Calculated properties

r2SCAN+D3(BJ) gives monoclinic S (sulphur) (No. 14) (-3.6% uniaxial strain along [001]) an electron effective mass m* of 0.80 m_e.
DFT-PBEsol predicts that monoclinic aluminium niobate (remark: doubtful) has an electron effective mass m* of 1.29 m_e.